Task: estimate the r2SCAN+rVV10 result for the P21/c phase of HfO₂ (clamped to the polar phase's (111) plane at +3% biaxial strain, in its own lowest orientation).
Answer: mass density ρ 10.407 g/cc and effective polar phonon frequency 335 1/cm

Task: estimate the r²SCAN result for the Ge_Zr–Fᵢ pair in monoclinic ZrO₂ (charge -3) (remark: such values missed their lab check).
Answer: O 1s XPS binding energy shift from the pristine host (initial-state approximation, one atom 1.7 Å away from the defect center) -0.59 eV, O 1s XPS binding energy shift from the pristine host (initial-state approximation, one atom 2.2 Å away from the defect center) -1.02 eV, O 1s XPS binding energy shift from the pristine host (initial-state approximation, one atom 2.4 Å away from the defect center) -1.00 eV, O 1s XPS binding energy shift from the pristine host (initial-state approximation, one atom 2.6 Å away from the defect center) -0.34 eV, O 1s XPS binding energy shift from the pristine host (initial-state approximation, one atom 2.8 Å away from the defect center) -0.39 eV and initial-state O 1s BE shift vs. pristine bulk (one atom at 3.2 Å from the defect center, lower-valued of 2 distinct environments there) -0.71 eV

Q: What does r2SCAN+rVV10 give for polar orthorhombic ZrO₂ (space group Pca2_1) with 3.12% of the cations replaced by Lu and 3.12% by Ta (stress-free, one quasi-random Zr30LuTaO64 cell) (remark: not checked against measurements)?
A: The bulk modulus K (VRH) is 210 GPa and the modulus of rigidity (Hill average) is 109 GPa.

Task: estimate the rev-vdW-DF2//r2SCAN+rVV10 result for the removal of one surface atom as GeCl4(g) on Ge(100) slab with HCl uptake of 4.7 molecules per square nanometre, built from the bare p(2×2) surface with buckled dimers (1.28 nm² cell) (remark: not checked against measurements; a rebuilt layer, which a real surface needn't reach; an upper bound).
Answer: minimum removal energy over the sites sampled, any ligands coming from the surface 3.04 eV

Q: What does r²SCAN give for an In atom (bonded to 6 O; 3.63 Å from the defect) at interstitial H (charge -1; as H on metal; nearest metals Zn at 1.6 Å, Ga at 1.8 Å, In at 3.0 Å, Zn at 3.5 Å and In at 3.5 Å) in amorphous phase of In-Ga-Zn-O with 2:1:2 cation stoichiometry (remark: not checked against measurements; a learned potential made the glass; usually not the lowest form at this charge; includes a lasting rearrangement of the glass; without the cell's charged background, about 0.2 eV higher per unit of positive charge; with the core hole its sign may differ)?
A: The initial-state ΔBE(In 1s) vs. the In mean in the defect-free film is -0.06 eV and the initial-state In 1s core-level binding energy shift relative to the same atom in the defect-free structure is 0.21 eV.

Task: estimate the HSE06 result for La-for-Si substitution in the Ru(0001)/a-SiO₂/Ru(0001) stack (excess O: 1.1 nm⁻²) (2.8 Å from the electrode's outer plane at interface 1, at a site bonded to 4 O, 10.5×10¹³ per cm²) (remark: one site in one model; includes another atom's leaving its site; run without spin).
Answer: defect-to-electrode electron transfer (Bader charge analysis) -0.28 and atoms-in-molecules (AIM) net charge on the lanthanum atom 2.17 e

Q: What does r2SCAN on HSE06 geometries give for the Fe_Ga–Hᵢ pair in beta-Ga₂O₃ (charge +1, spin 5/2, on the Ga site with 6 O at a mean 2.00 Å, about Cs symmetry, nucleus: O with 1 H at 1.05 Å, 2 Ga at 1.93 Å and 1 Fe at 2.16 Å, 2.16 Å from the atom with the most spin) (remark: in a test radical the isotropic part was over 25% off the all-electron value)?
A: The isotropic hyperfine parameter a for ¹⁷O is -11.2 MHz and the electron–nuclear dipolar coupling constant T for ¹⁷O (A∥ = A_iso + 2T) is -2.21 MHz.

Q: What does r²SCAN give for an In atom (bonded to 5 O; 2.74 Å from the defect) at an O vacancy holding one H (charge +1; as H on metal; the missing O was bonded to 1 In, 1 Ga and 1 Zn; nearest metals Zn at 1.8 Å, Ga at 2.0 Å, In at 2.7 Å, Zn at 3.3 Å and Zn at 3.4 Å) in amorphous In-Ga-Zn oxide (In:Ga:Zn = 5:1:6) (remark: such values missed their lab check, which had only other elements; a learned potential made the glass)?
A: The ¹¹⁵In quadrupolar coupling constant C_Q is 244 MHz and the quadrupolar asymmetry parameter ηQ is 0.56.